Computed values

1. β-CSi, substitutional F on the C site, spin state with total moment 0 μB for defect charge +3 and 1 μB for defect charge +2: r2SCAN + one-dimensional multiphonon theory with HSE06 coupling (remark: other routes probably dominate; the repulsion is overstated; such values missed their lab check badly, and real capture can be far faster) direct multiphonon capture cross-section at 300 K (hole capture at charge +2) 1.6e-22 cm²